Calculated properties

We ran LDA on AgCu2Ga (P4/mmm) (remark: doubtful: differences from other cells or methods may come from unequal k-meshes, smearings or other settings; without LO-TO splitting) and found that its highest phonon wavenumber at q = 0 (without LO–TO splitting) is 236 cm^-1.

When CdF6GaIn (P312) is calculated with r²SCAN, the ε(0) is 11.7.

When ordered Ga0.5Al0.5N (P-4m2) (+1.6% biaxial strain parallel to (001), zero out-of-plane strain) is calculated with LDA, the E_strained − E_unstrained is 6.851 meV per atom and the average in-plane stress (tensile positive) is 6.915 GPa.

When Mn2OsSn (F-43m) is calculated with r²SCAN, the total magnetic moment per atom is 2.00 μB/atom.

We ran HSE on ordered Sr0.5Ca0.5WO4 (I-4) and found that its calculated E_g^dir is 5.861 eV and its m_h* (harmonic average over directions) is 2.271 m0.

When Ba3CaClSbTe2 (Immm) is calculated with AM05, the volume is 38.7 Å³ per atom.

When Ge3Sn (P-4m2) is calculated with GGA-PBEsol, the calculated bandgap energy is 0.00 eV.

We ran r2SCAN+D3(BJ) on Sn3TeSe5 (P3m1) and found that its electronic density of states near the Fermi level (within about 0.2 eV) is 0.120 states/eV per atom.